DFT results

MgHg2Zn2Se5 in I-4m2 by r²SCAN → hole mass (harmonic mean over directions) 0.229 m_e
ZrPbO4 in I-4m2 by AK13 (remark: doubtful) → hole mass (harmonic mean over directions) 1.433 m_e